r²SCAN+rVV10 predicts that CdNaAs (space group Pnma) has a calculated band gap E$_{g}$ of 0.12 eV.

r2SCAN gives Sc4Te3Se (space group Cmmm) a calculated band gap E$_{g}$ of 0.00 eV.

r²SCAN+rVV10 gives SnAlLiS$_{4}$ (space group I-4) a calculated band gap E$_{g}$ of 2.96 eV.